Computed values

When SnMg₂SiP₄ [I4̄] (temperature: 900, carriers: electrons, doping: 19) is calculated with DFT-r2SCAN, the ion-clamped dielectric constant passed to AMSET is 8.0, the static permittivity entered in the AMSET transport calculation is 10.5, the effective polar phonon frequency in energy units is 47 meV and the longitudinal elastic constant cl (input to AMSET) is 116 GPa.
When thorium diselenide (ThSe₂) [Pnma] is calculated with perturbation theory (r2SCAN), the ion-clamped dielectric constant passed to AMSET is 9.9.
We ran perturbation theory (r2SCAN) on CuAlTeSe [Cc] and found that its ion-clamped dielectric constant passed to AMSET is 7.9.
When stannite-type CdCu₂SiTe₄ is calculated with perturbation theory (r2SCAN), the ion-clamped dielectric constant passed to AMSET is 10.8.
When Sn₂SeS [Pmc2₁] (temperature: 600, bands: hse06, carriers: electrons, doping: 19) is calculated with perturbation theory (r2SCAN), the ion-clamped dielectric constant passed to AMSET is 13.9.
We ran perturbation theory (r2SCAN) on Ga₂Cu₂Se₃S [C2] and found that its ion-clamped dielectric constant passed to AMSET is 8.9.
When MgP₂ [I4₁22] is calculated with perturbation theory (r2SCAN), the ion-clamped dielectric constant passed to AMSET is 7.7.
We ran perturbation theory (r2SCAN) on BaSiP₂ [C2/c] and found that its ion-clamped dielectric constant passed to AMSET is 8.3.